| compound | case | functional | remark | transition-state level on the energy profile, with the gas-phase reactant as zero [eV] |
|---|---|---|---|---|
| the reaction SiH4* → SiH3* + H* on Ir(111) precovered with 1.9 acac per nm² | 1.61 nm² cell, acac: acetylacetonate | optB88-vdW//rev-vdW-DF2 | the same calculation in rev-vdW-DF2 missed its lab check on clean surfaces' barriers; the path may rise further; any barrier to entering the layer is left out; only an estimate, as no saddle converged | -0.11 |
| reaction MoH2Cp2* → MoHCp2* + H* on Mo(110) precovered with 6.8 O per nm² | 1.75 nm² cell | RPBE//rev-vdW-DF2 | - | -1.30 |
| reaction Ru(C2H5)Cp(CO)2* → Ru(C2H5)Cp(CO)* + CO* on Ru(0001) precovered with 10.1 O per nm² | 1.59 nm² cell | r2SCAN+rVV10//rev-vdW-DF2 | the same calculation in rev-vdW-DF2 missed its lab check on clean surfaces' barriers; any barrier to entering the layer is left out | -1.76 |
| the reaction HI* → H* + I* on Rh(111) precovered with 1.9 acac per nm² | 1.57 nm² cell, acac: acetylacetonate | optB88-vdW//rev-vdW-DF2 | the same calculation in rev-vdW-DF2 missed its lab check on clean surfaces' barriers; any barrier to entering the layer is left out; the saddle is mainly another motion than the bond's breaking | -0.65 |
| the reaction Ru(Me-amd)2(CO)2* → Ru(Me-amd)(CO)2* + Me-amd* on Al-terminated RuAl(100) precovered with 1.9 Me-amd per nm² | 1.61 nm² cell, Me-amd: N,N'-dimethylacetamidinate | r2SCAN+rVV10//rev-vdW-DF2 | the same calculation in rev-vdW-DF2 missed its lab check on clean surfaces' barriers; any barrier to entering the layer is left out; DFT didn't follow the whole path | -1.32 |